DFT results

Calculations on the (11-20) facet of MgZnGa in P-6m2 (13.0 Å thin film) with MS-PBEl yield a theoretical band gap of 0.0 eV.